Relaxed structures from a DFT study of the reaction Ti(CH3)Cl3* → TiCl3* + CH3* on Al-terminated Al3Ti(110) precovered with 17.1 H per nm²

They can include metastable forms and reference structures, such as a clean host or a free molecule. Learned potentials proposed many of the starting structures, and made any amorphous part.

A slab (Al66H24Ti18), relaxed in rev-vdW-DF2 with the first 48 atoms held:
108
Lattice="10.842 0 0 -2.7105 12.9145 0 0 0 27.5" pbc="T T F"
Al 1.355 2.152 6
Al 4.066 2.152 6
Al 6.776 2.152 6
Al 9.487 2.152 6
Al -1.355 6.457 6
Al 1.355 6.457 6
Al 4.066 6.457 6
Al 6.776 6.457 6
Al -1.355 10.762 6
Al 1.355 10.762 6
Al 4.066 10.762 6
Al 6.776 10.762 6
Al 0 0 7.355
Ti 2.711 0 7.355
Al 5.421 0 7.355
Ti 8.132 0 7.355
Ti 0 4.305 7.355
Al 2.71 4.305 7.355
Ti 5.421 4.305 7.355
Al 8.132 4.305 7.355
Al 0 8.61 7.355
Ti 2.711 8.61 7.355
Al 5.421 8.61 7.355
Ti 8.131 8.61 7.355
Al 1.355 2.152 8.71
Al 4.066 2.152 8.71
Al 6.776 2.152 8.71
Al 9.487 2.152 8.71
Al -1.355 6.457 8.71
Al 1.355 6.457 8.71
Al 4.066 6.457 8.71
Al 6.776 6.457 8.71
Al -1.355 10.762 8.71
Al 1.355 10.762 8.71
Al 4.066 10.762 8.71
Al 6.776 10.762 8.71
Ti 0 0 10.066
Al 2.711 0 10.066
Ti 5.421 0 10.066
Al 8.132 0 10.066
Al 0 4.305 10.066
Ti 2.71 4.305 10.066
Al 5.421 4.305 10.066
Ti 8.132 4.305 10.066
Ti 0 8.61 10.066
Al 2.711 8.61 10.066
Ti 5.421 8.61 10.066
Al 8.131 8.61 10.066
Al 9.461 2.147 11.409
Al 4.038 2.165 11.435
Al 9.443 6.443 11.401
Al 1.296 6.495 11.393
Al 4.02 6.456 11.441
Al 6.731 6.462 11.36
Al 1.342 10.777 11.402
Al 6.753 10.774 11.411
Al 1.34 2.169 11.459
Al 6.757 2.17 11.461
Al -1.371 10.732 11.455
Al 4.062 10.718 11.456
Al 10.743 0.048 12.634
Al 5.325 0.053 12.642
Al 8.104 4.429 12.729
Al -0.06 8.488 12.67
Al 2.688 4.539 12.837
Al 5.384 8.419 12.756
Ti 2.651 8.647 12.825
Ti -0.09 12.906 12.822
Ti 5.331 12.906 12.817
Ti -0.029 4.3 12.87
Ti 5.413 4.311 12.904
Ti 8.085 8.63 12.884
H 9.367 3.576 13.835
H 3.953 3.662 13.918
H 1.182 9.177 13.889
H 6.665 9.304 13.904
H 3.89 12.408 13.919
Al 6.84 6.418 13.986
H -1.523 12.492 13.967
Al 1.298 6.503 14.097
Al 1.21 2.112 14.171
Al 6.627 2.12 14.172
Al -1.359 6.597 14.153
Al -1.537 10.64 14.218
Al 3.844 10.568 14.214
Al 1.14 11.01 14.185
Al 6.532 11.065 14.226
Al 3.851 1.816 14.263
Al 9.261 1.789 14.27
H -0.241 5.174 14.411
H 5.389 5.441 14.397
Al 3.941 6.768 14.395
H 0.606 3.687 14.462
H 6.03 3.688 14.503
H 3.197 8.886 14.55
H 8.528 0.029 14.591
H 3.139 0.067 14.578
H 8.737 8.999 14.561
H 0.029 7.096 15.229
H -0.15 1.594 15.276
H 5.264 1.589 15.278
H 2.566 2.474 15.316
H 8.004 2.46 15.33
H -0.178 10.43 15.315
H 5.196 10.426 15.316
H 2.489 11.192 15.284
H 7.911 11.222 15.279
H 4.31 6.82 15.963
